Task: estimate the rVV10 result for ZnPbTi4N2 [P-6m2, No. 187].
Answer: mean density of states in a window of roughly ±0.4 eV centred on EF 0.631 states/eV per atom

Task: estimate the HSE06+D3(BJ) result for a nanosheet of HBiSe2O6 [Cmc2_1, No. 36] (2-layer slab) (remark: doubtful).
Answer: ionisation energy 6.68 eV

Task: estimate the HSE06 result for the (110) surface plane of CuAsO4 [I4_1md, No. 109] (6.7-Å-thick slab).
Answer: E_vac − E_CBM 7.43 eV

Task: estimate the HISS result for PtPdTe4 [C2/m, No. 12].
Answer: mean density of states in a window of roughly ±0.4 eV centred on EF 0.324 states/eV per atom

Task: estimate the PBEsol result for a neutral Pd-on-Ga antisite in Pd6CuGa [P4/mmm] (32-atom cell).
Answer: mean density of states in a window of roughly ±0.4 eV centred on EF 0.937 states/eV per atom

Task: estimate the LDA result for a neutral Y interstitial in Y8CGe3Te4 [R-3m] (32-atom cell) (remark: doubtful: the moment doesn't fit the electron count, so bands are partly filled on this k-mesh).
Answer: cell spin magnetic moment 0.667 μB and largest atomic spin magnetic moment 0.178 μB

Task: estimate the SCAN+rVV10 result for a neutral U vacancy defect (Vac_U) in Li2UN2 [P-3m1, No. 164] (pure-element reservoirs, 30-atom supercell) (remark: doubtful: it includes the strain energy of another functional's geometry).
Answer: formation energy 0.04 eV

Task: estimate the r2SCAN result for Zr2TaRh [P4/mmm, No. 123].
Answer: mean density of states in a window of roughly ±0.2 eV centred on EF 0.783 states/eV per atom and average electron speed at the Fermi level 3.878 10⁵ m/s

Q: What does DD-r2SCANH give for LiAg2BiCl6 [R3, No. 146]?
A: The calculated largest gap near EF is 5.195 eV and the calculated highest occupied to lowest unoccupied eigenvalue gap is 5.195 eV.

Task: estimate the r2SCAN+SOC result for a neutral Hf-on-Ti antisite in HfTiN2 [R-3m] (28-atom cell).
Answer: mean density of states in a window of roughly ±0.4 eV centred on EF 0.372 states/eV per atom

Q: What does HSE06+D3 give for Cd4IBr7 [Pm, No. 6]?
A: The ΔH_mix relative to CdBr2 (R-3m) and CdI2 (R-3m) is 4.015 meV per atom.

Q: What does PBEsol give for a neutral H interstitial (H_i) in ScNi6P4 [P-6m2, No. 187] (supercell of 33 atoms)?
A: The mean density of states in a window of roughly ±0.4 eV centred on EF is 0.505 states/eV per atom.

Task: estimate the HSE03 result for the (100) surface plane of AgInBi [Immm, No. 71] (8.3-Å-thick slab) (remark: doubtful).
Answer: mean density of states in a window of roughly ±0.2 eV centred on EF 0.375 states/eV per atom

Task: estimate the HSE06 result for double perovskite La2ZnPtO6.
Answer: calculated largest gap near EF 3.399 eV and calculated highest occupied to lowest unoccupied eigenvalue gap 3.399 eV

Task: estimate the PBEsol result for Cu substituting for Pd (Cu_Pd) in PbPdF4 [I4/mcm, No. 140] (1 out of 4).
Answer: cell spin magnetic moment 1 μB and largest atomic spin magnetic moment 0.682 μB

Q: What does r2SCAN give for La12AgAu2Zn6Al3 [C2, No. 5]?
A: The heat of formation is -0.42 eV atom⁻¹.

Task: estimate the r2SCAN result for Ga substituting for Al (Ga_Al) in AlTaC2 [P3m1, No. 156] (1 out of 9).
Answer: mean density of states in a window of roughly ±0.4 eV centred on EF 0.103 states/eV per atom

Q: What does HSE06 give for the (010) surface plane of CsAsH [C2/m, No. 12] (14.1-Å-thick slab)?
A: The calculated electronic band gap is 0.74 eV.

Task: estimate the PBEsol result for Ge substituting for O (Ge_O) (next to 2 Si) in Bi2Si3O9 [P6_3/m, No. 176] (1 out of 18).
Answer: length of lattice vector a 6.805 Å, lattice parameter c 10.00 Å and volumetric strain based on volume per atom 7.003 %

Q: What does PBEsol give for neutral antisite Zr on the Os sublattice (Zr_Os) in ZrOsAs [P31m, No. 157] (supercell of 27 atoms)?
A: The mean density of states in a window of roughly ±0.4 eV centred on EF is 0.494 states/eV per atom.

Task: estimate the r2SCAN result for the (100) surface of BaSrSi [Pnma] (12.6 Å film).
Answer: ionisation energy 1.79 eV

Task: estimate the r2SCAN result for the (10-10) surface plane of CrRu3 [P6_3/mmc, No. 194] (11.5-Å-thick slab).
Answer: nearest-neighbor distance averaged over all atoms 2.534 Å, film thickness t from the outermost nuclear positions 10.63 Å and smallest interatomic separation 2.444 Å

Task: estimate the HSE06 result for a neutral Zn vacancy defect (Vac_Zn) in MnZnSnSe4 [Imma, No. 74] (supercell of 28 atoms).
Answer: mean density of states in a window of roughly ±0.4 eV centred on EF 0.150 states/eV per atom, spin polarization near the Fermi level 90.81 %, cell spin magnetic moment 17.95 μB and largest atomic spin magnetic moment 4.482 μB

Q: What does PBEsol give for a neutral O interstitial (O_i) in Ba2MgAl2As4 [C2/m, No. 12] (pure-element reservoirs, 36-atom supercell)?
A: The formation energy is -2.57 eV.